Calculated properties

SCAN+rVV10 run on RbLiTiF6 [P312] finished: volume per atom = 15 Å^3/atom
r²SCAN run on Ba2ZnCd3Al2Si2 [C2] finished: volume per atom = 24 Å^3/atom
HSE06 run on HfRu4V3 [P4/mmm, tetragonal] (remark: doubtful) finished: volume per atom = 14 Å^3/atom
GGA-PBEsol run on O3SrW [Pm-3m, cubic] finished: volume per atom = 12 Å^3/atom
WC run on Mg3PbSe6Zn2 [Cm, monoclinic] finished: volume per atom = 25 Å^3/atom
r²SCAN run on CuPd3 [P4/mmm, tetragonal] finished: volume per atom = 14 Å^3/atom
MACE-MPA-0 (machine-learned potential) run on CaCo2Ge2 [I4/mmm, tetragonal] finished: volume per atom = 16 Å^3/atom
MACE-MPA-0 (machine-learned potential) run on Na6OSI2 [Fm-3m] finished: volume per atom = 25 Å^3/atom